Computed values

- Cu₂Rh₄HfSi in P4/mmm: MACE-MPA-0 (machine-learned potential) formation enthalpy -0.6 eV per atom
- Sn₂AsTeSe₃ in C2: DFT (r2SCAN) formation enthalpy -0.2 eV per atom
- K2MnI6 in Fm-3m: DFT-PBEsol formation enthalpy -1.0 eV per atom
- CaTiIrAl in P4/nmm: DFT (LDA) (remark: doubtful: it includes the strain energy of another functional's geometry) formation enthalpy -0.3 eV per atom